Compound & Space group & Case & Theory & Remark & Result \\
\hline
elemental fluorine & No. 166 & under an applied pressure of 6 GPa & r2SCAN+D4 & - & calculated smallest direct gap 3.041 eV \\
Fe3Al3Si & R-3m & - & PET-OMat-S (machine-learned potential) & - & wavenumber of the lowest-lying optical phonon at the Brillouin zone centre (negative if imaginary) 92.27 cm^-1 \\
Fe3Sn & P63/mmc & -0.5% uniaxial strain along [1-100] & HISS & - & calculated energy band gap 0.0 eV \\
Co2 O1 & No. 58 & - & MS0 & doubtful: the cell isn't fully relaxed & net magnetic moment μ 1.4 Bohr magnetons per atom \\
Al2 Ga1 In3 N5 P1 & No. 8 & - & DFT-r2SCAN & - & density 5.508 g/cm³; nearest-neighbor distance averaged over all atoms 2.021 Å; cell length a 11.33 Å; unit cell dimension b 3.394 Å; unit-cell parameter c 9.751 Å; β (conventional cell) 113.7 degrees \\
MgCd3S2Se2 & R3m & +3% biaxial strain in the (0001) plane & TPSSh & - & calculated energy band gap 1.0 eV \\
Al1 Ga4 In1 Sb6 & No. 25 & - & r2SCAN+D3(BJ) & - & effective mass of electrons 0.03 m_0 \\
Al2 In2 N1 P3 & No. 156 & constrained to the Ga₂Al₂NP₃ lattice & DFT-r2SCAN & doubtful: the result may have an error that comes from the set-up or the analysis & mean distance between the In site and its first-shell neighbors 2.319 Å \\
Ga2 In3 Sb5 & No. 5 & - & DFT-PBEsol & - & E_form -0.1 eV per atom \\
C2 Cu1 F6 O6 S2 & No. 2 & -1.5% axial strain in the [010] direction & HSE06+D3(BJ) & - & calculated energy band gap 3.8 eV \\
SrCoF4 & Cmcm & - & PET-OMat-S (machine-learned potential) & - & wavenumber of the lowest-lying optical phonon at the Brillouin zone centre (negative if imaginary) -125.2 cm^-1 \\
Ge2 Pb2 Sn1 & No. 44 & - & DFT-HSE06 & - & calculated energy band gap 0.0 eV \\
Ag2 Al1 Ga1 Se4 & No. 82 & - & DFT-r2SCAN & - & calculated energy band gap 1.3 eV \\
Al1 In1 P1 Sb1 & No. 156 & - & DFT-r2SCAN & - & Debye characteristic temperature from elastic data 296.0 K \\
Cs1 I1 O6 Pd1 & No. 149 & - & SevenNet-l3i5 (machine-learned potential) & - & G_VRH 16.32 GPa; E_VRH 43.07 GPa; c11 102.3 GPa; c12 50.39 GPa; c13 16.82 GPa; c33 40.00 GPa \\
Hf2 O1 Sn1 & No. 43 & under an applied pressure of 2 GPa & PET-OMat-S (machine-learned potential) & - & atomic volume 18 Å³/atom \\
Ag3 Br8 Cu1 & No. 166 & - & revTPSS & - & calculated energy band gap 0.0 eV \\
sphalerite zinc monoselenide & - & initial symmetry R3m & rSCAN & doubtful: it includes the strain energy of another functional's geometry & total energy with respect to the NaCl-type structure -334.6 meV atom⁻¹ \\
Fe1 Hf2 N1 & No. 160 & - & DFT-PBEsol & - & net magnetic moment μ 0.2 Bohr magnetons per atom \\
Ag2 Ba2 Se1 Te2 & No. 12 & - & PBEsol+D3 & doubtful: it includes the strain energy of another functional's geometry & E_form -1.0 eV per atom \\
Al1 Cu2 Ga1 Rh2 Ru2 & No. 99 & - & PET-OMat-S (machine-learned potential) & - & bulk modulus B 189 GPa \\
Ru1 Ta6 Ti1 & No. 139 & - & RPA@r2SCAN & - & E_form -0.1 eV per atom \\
Ga6 Mn5 & No. 71 & - & MACE-MPA-0 (machine-learned potential) & - & wavenumber of the lowest-lying optical phonon at the Brillouin zone centre (negative if imaginary) 73.15 cm^-1 \\
Ac1 Bi1 Cd2 O6 & No. 146 & R3 configuration, 50% heteroatomic pairs & MACE-MPA-0 (machine-learned potential) & - & atomic volume 15 Å³/atom \\